1. InIrSe3 (indium iridium selenide) (C2/m), T/K = 600: r2SCAN meta-GGA phonon frequency below which 50% of the heat is carried for a grain size of 100 nm 44 1/cm, phonon frequency below which 90% of the heat is carried for a grain size of 100 nm 101 1/cm
2. TaMnCoAl (F-43m), holes: HSE06 with spin–orbit coupling Seebeck coefficient at 300 K and a carrier concentration of 1e+18 cm⁻³ 492 uV/K, Seebeck coefficient at 300 K and a carrier concentration of 1e+19 cm⁻³ 298 uV/K, Seebeck coefficient at 300 K and a carrier concentration of 1e+20 cm⁻³ 132 uV/K, Seebeck coefficient at 300 K and a carrier concentration of 1e+21 cm⁻³ 66 uV/K